DFT results

Task: estimate the r2SCAN+rVV10 result for Y_Ba (site 2 of 2) in barium iron tin oxide Ba3FeSn2O9 [P-3m1, #164] (1 out of 9).
Answer: density of states within about 0.4 eV of the Fermi energy 0.056 states/eV per atom, DOS spin polarization near EF 96.21 %, net μ_spin per cell 13 μB and largest atomic spin magnetic moment 3.897 μB